First-principles data

Bi3CaSr (C2/c) was studied in rev-vdW-DF2 (remark: doubtful: it includes the strain energy of another functional's geometry), where its mixing enthalpy with respect to Immm Ca2Bi3 and Immm Sr2Bi3 equals 9.334 meV/atom.